{"compound": "K₅H₄Cl", "space_group": "Immm, No. 71", "method": "r²SCAN", "calculated smallest direct gap [eV]": 4.130}
{"compound": "Hf₃InN₄", "space_group": "Pm3̄m, No. 221", "method": "PET-OMAD-S (machine-learned potential)", "ΔE_f [eV per atom]": -1.29}
{"compound": "LuInO₃", "space_group": "P2₁/m, No. 11", "system": "on the lattice of LuYO3", "method": "HSE06", "calculated bandgap [eV]": 2.85}
{"compound": "BaPtSn", "space_group": "P6̄m2, No. 187", "method": "WC", "lowest optical-branch frequency at the BZ center (negative for an imaginary mode) [1/cm]": 67.38}
{"compound": "Nb₂ZnC", "space_group": "P6₃/mmc, No. 194", "method": "GGA-PBEsol", "lowest optical-branch frequency at the BZ center (negative for an imaginary mode) [1/cm]": 69.19}
{"compound": "CsMgZnBO3Br2", "space_group": "R3", "method": "GGA-PBEsol", "electron effective mass [m₀]": 0.44}
{"compound": "Rb₄AuI₃", "space_group": "Cmmm, No. 65", "system": "at 2 GPa", "method": "r²SCAN", "average volume per atom [Å^3/atom]": 42.7}
{"compound": "rock-salt ZrN", "space_group": "Fm-3m", "system": "+3% uniaxial strain along [111], other dimensions held", "method": "vdW-DF3-opt1", "density of states within about 0.2 eV of the Fermi energy [states/eV per atom]": 0.340, "mean Fermi speed [10⁵ m/s]": 9.730, "energy relative to the unstrained structure [meV atom⁻¹]": 13.58, "σ (uniaxial, tension positive) [GPa]": 12.12}
{"compound": "HgCd3SeTe3", "space_group": "P3m1", "method": "r²SCAN", "directional harmonic mean hole mass ⟨1/m_h*⟩⁻¹ [m₀]": 0.123}
{"compound": "RbKTl2Br4", "space_group": "P2/m", "method": "LDA", "ΔE_f [eV per atom]": -1.46}
{"compound": "Ti₃Ge", "space_group": "Pm3̄m, No. 221", "method": "HISS", "density of states within about 0.2 eV of the Fermi energy [states/eV per atom]": 0.662, "arithmetic mean of the Voigt and Reuss shear moduli [GPa]": 75.48, "modulus of elasticity (Hill average) [GPa]": 192.1, "C11 [GPa]": 193.8, "C12 [GPa]": 113.4, "C13 [GPa]": 114.8}
{"compound": "GaAl₃N₃As", "space_group": "Cm, No. 8", "system": "at 8 GPa", "method": "rVV10", "density of states within about 0.2 eV of the Fermi energy [states/eV per atom]": 0.075}